Simulation summary

Crystal  Space group  Functional  Remark  Highest Γ-point phonon frequency [1/cm]
NiRuSi2  No. 4  PBEsol  without LO-TO splitting  440
InNi2Sb  No. 31  SevenNet-0 (machine-learned potential)  without LO-TO splitting  207
Ti2N2O  No. 9  MACE-MPA-0 (machine-learned potential)  without LO-TO splitting  743
Al3CuTi  No. 156  PET-OMat-S (machine-learned potential)  without LO-TO splitting  356